First-principles data

LuMn2O6 [P-31m] was studied in BLYP, where its density of states within about 0.2 eV of the Fermi energy equals 0.490 states/eV per atom, its spin polarisation near the Fermi level equals 100 % and its largest atomic spin magnetic moment equals 2.355 μB.
hexagonal titanium(III) nitride [P63/mmc, #194] (NiAs-type starting geometry) was studied in HSE, where its density of states within about 0.2 eV of the Fermi energy equals 0.247 states/eV per atom and its average Fermi velocity equals 5.098 10⁵ m/s.